Simulation summary

HfPtSe$_{3}$Te (space group P3m1, no. 156) / rVV10 / minimum optical phonon frequency ω$_{min}$ at the Γ point (imaginary modes negative): 22.81 cm-1
ordered In$_{0.5}$Ga$_{0.5}$N (space group Cm, no. 8) / MACE-MPA-0 (machine-learned potential) / minimum optical phonon frequency ω$_{min}$ at the Γ point (imaginary modes negative): 84.05 cm-1